DFT results

Within r2SCAN+rVV10, BaAl2Sb2 [R-3m] is found to have an ε″ (interband, 0.5 eV) of 0.00, an ε″ (interband, 0.75 eV) of 0.09, an ε″ (interband, 1 eV) of 0.59, an ε″ (interband, 1.25 eV) of 1.8, an ε″ (interband, 1.5 eV) of 5.6 and an ε″ (interband, 2 eV) of 7.9.
SrC [C2/m, no. 12] was studied in r2SCAN+rVV10, where its ε′(633 nm) equals -1.2 and its imaginary part of the dielectric constant at a wavelength of 633 nm equals 3.5.
Rb3CdMn2Cl9 [P-3m1, no. 164] was studied in r2SCAN+U+rVV10, where its in-plane electron effective mass m*ab equals 0.37 m_e and its effective mass of electrons along the crystallographic c axis equals 0.42 m_e.
Within r²SCAN, PdCl3 [C2/c, no. 15] is found to have a Pd 4d electron count per atom (filled states) of 8.5, an occupied Pd 4d band center relative to the valence band maximum of -2.97 eV, a Cl 3p electron count per atom (filled states) of 5.3 and an occupied Cl 3p band center relative to the valence band maximum of -2.46 eV.
Within r2SCAN+rVV10, β-HgS [F-43m, no. 216] is found to have a solar absorptance of an opaque sample of 73 %, a daylight transmittance of a 10 nm film of 60 % and a ⟨ε2^inter⟩ (800–2500 nm) of 3.4.
Within r²SCAN, La3GaGe [Pmmn, no. 59] is found to have an ε′(633 nm) of 0.11 and an imaginary part of the dielectric constant at a wavelength of 633 nm of 18.
Within r2SCAN+rVV10, NbPt2Se3 [P21/m] is found to have a Drude plasma frequency of 2.37 eV, a square root of the mean-square Fermi velocity of 3.49 ×10⁵ m/s, a product of electrical resistivity ρ and carrier mean free path λ of 31.9 ×10⁻¹⁶ Ω m², an ωp,min of 1.13 eV, a largest principal plasma frequency of 3.23 eV and a best-axis ρλ of 18.0 ×10⁻¹⁶ Ω m².
Within r²SCAN, YSn2 [Cmcm, no. 63] is found to have an electric field gradient Vzz at Y of -0.79 ×10²¹ V/m² and a ηQ(Y) of 0.69.
Within r²SCAN, Ti6Co2Pt [Immm, no. 71] is found to have a total magnetic moment per atom of 0.00 μ_B/atom.
Within r²SCAN, Mg5TiO4(BO3)2 [Pmc21] is found to have an average QTAIM atomic volume of Mg of 4.6 Å³, an average QTAIM atomic volume of Ti of 7.0 Å³, an average QTAIM atomic volume of B of 1.6 Å³ and an average QTAIM atomic volume of O of 13.9 Å³.
Within r²SCAN, Ti2Se [C2/m, no. 12] is found to have a maximum sphere-projected spin moment of 0.74 μB.
SrCa2Sn9 [P4/mmm, no. 123] was studied in r²SCAN, where its average QTAIM atomic volume of Sr equals 18.7 Å³, its average QTAIM atomic volume of Ca equals 14.5 Å³ and its average QTAIM atomic volume of Sn equals 31.0 Å³.
Within r2SCAN+rVV10 shifted to the HSE06 gap, TlPbGaS3 [Cmcm, no. 63] is found to have a calculated absorption onset energy minus bandgap of 0.40 eV, an optical absorption edge at 10 μm⁻¹ (direct transitions only) of 2.45 eV, a linear absorption coefficient (direct transitions, 589 nm) of 2.0 per μm and an ideal PCE at 0.5 μm absorber thickness (direct transitions only) of 18.1 %.
NaCaSmBr6 [P-31c] was studied in r2SCAN+rVV10 (remark: 4f levels left out), where its convex hull distance ΔE_hull equals 22 meV/atom and its ρ_calc equals 3.94 g cm⁻³.
Within r2SCAN+U shifted to the HSE06 gap, LiY2MoO6 [P2_1/c, no. 14] is found to have a refractive index extrapolated to infinite wavelength of 2.21, an electronic part of the relative permittivity (εel) of 4.88, a n(589 nm) of 2.36, a birefringence in the long-wavelength limit of 0.119, a 589 nm birefringence of 0.309 and an optical absorption edge at 1 μm⁻¹ (direct transitions only) of 1.86 eV.
Within r²SCAN, Ca2Mg2As2O [I4/mmm, no. 139] is found to have a mh (∥ ab) of 0.40 m_e and a hole effective mass along c of 4.7 m_e.
Within r2SCAN+rVV10, RbAg2PS4 [I-42m, no. 121] is found to have an in-plane electron effective mass m*ab of 0.24 m_e and an effective mass of electrons along the crystallographic c axis of 0.33 m_e.
Ca2GdO3 [P-3m1, no. 164] was studied in r²SCAN, where its Gd NQCC (absolute value) equals 109 MHz and its highest NQR transition frequency for Gd equals 54.8 MHz.
Within r²SCAN, PuOs2 [Fd-3m] is found to have an unscreened free-carrier plasma energy ħω_p of 2.94 eV, an energy of the lowest-lying plasmon of 16.01 eV, a localised surface plasmon Q factor (−ε1/ε2) for 633 nm light of 0.41, a solar absorptance of an opaque sample of 34 %, a daylight transmittance of a 10 nm film of 13 % and a ⟨ε2^inter⟩ (800–2500 nm) of 66.
Within r²SCAN, BaSr2WO6 [P2_1/c, no. 14] is found to have a me* of 0.97 m_e.
RbInI4 [R3c, no. 161] was studied in r2SCAN+rVV10 shifted to the HSE06 gap, where its optical absorption edge at 1 μm⁻¹ (direct transitions only) equals 3.48 eV, its calculated absorption onset energy minus bandgap equals 0.01 eV, its optical absorption edge at 10 μm⁻¹ (direct transitions only) equals 3.70 eV, its linear absorption coefficient (direct transitions, 589 nm) equals 0.00 per μm and its ideal PCE at 0.5 μm absorber thickness (direct transitions only) equals 1.3 %.
Within r²SCAN, ScPdSn [P-62c, no. 190] is found to have a C11 of 195 GPa, a C12 of 83.2 GPa, a C13 of 84.0 GPa, a C33 of 143 GPa and a C44 of 67.2 GPa.
NiPd6Ag2 [Fmmm, no. 69] was studied in r²SCAN, where its density of states at the Fermi level equals 0.60 per eV per atom.
Within r²SCAN, Sr3YB24 [Pmmm, no. 47] is found to have a Drude plasma frequency of 2.92 eV, a square root of the mean-square Fermi velocity of 8.42 ×10⁵ m/s, a product of electrical resistivity ρ and carrier mean free path λ of 48.9 ×10⁻¹⁶ Ω m², an ωp,min of 1.57 eV, a largest principal plasma frequency of 3.44 eV and a best-axis ρλ of 35.2 ×10⁻¹⁶ Ω m².